Computed values

Formula  Space group  Theory  Bulk modulus [GPa]
orthorhombic V4MoCr3  Pmmm  r²SCAN  135
NaPTeO5  P-1  r²SCAN  40
orthorhombic Y2B4C  Immm  r²SCAN  165
orthorhombic HoFeO3  -  r²SCAN+U  199
trigonal BaSrCaMgSi2O8  P3m1  r²SCAN  112
tetragonal Sc3Ga2Al  P4/mmm  r²SCAN  82
tetragonal CaAu2Zn6  P4/mmm  r²SCAN  84
monoclinic Sr6MgRu2O12  C2/m  r²SCAN  124
monoclinic KYW2O8  C2/c  r²SCAN  103
La2Cu2O5  Pbam  r²SCAN  136
tetragonal Mg2Pt5Cu  I4/mmm  r²SCAN  191
TiSe5  Cmcm  r²SCAN+rVV10  32